Formula	System	Theory	Remark	log10 of the first-order rate constant for reaction of the adsorbed species, in s⁻¹, at 250 °C
amorphous SiO2 with 4.1 OH/nm²	reaction [C2H3O2]* + RuCp2 → C5H5* + [C2H3O2]Ru(C5H5) (RuCp2 = bis(cyclopentadienyl)ruthenium) at a full inhibitor layer of acetic acid (bound by AcOH + OH* → C2H3O2* + H2O; 3.4 per nm²), 1.45 nm² supercell, gas pressure 10 Pa	transition-state theory on HSE06-D3(BJ)//r2SCAN+rVV10	not checked against measurements; from a constrained structure, not a true saddle; one patch of a glass that a learned potential made; the slab has a lower form; with estimated vibrations	-28.3
amorphous Si3N4 with 4.3×10¹⁴ cm⁻² NH2 and 4.3×10¹⁴ cm⁻² NH	reaction [C2H3O2]* + Ru(dmbd)(CO)3 → [C2H3O2]Ru(dmbd)(CO)2* + CO (Ru(dmbd)(CO)3 = tricarbonyl(2,3-dimethylbutadiene)ruthenium) at a full inhibitor layer of acetic acid (bound by AcOH + NH2* → C2H3O2* + NH3; 4.3 per nm²), 1.16 nm² supercell, gas pressure 10 Pa	transition-state theory on rev-vdW-DF2//r2SCAN+rVV10	not checked against measurements; from a constrained structure, not a true saddle; its edge-sharing tetrahedra may be unusually reactive; one patch of a glass that a learned potential made; the slab has a lower form; the true top may be higher; with estimated vibrations	-8.6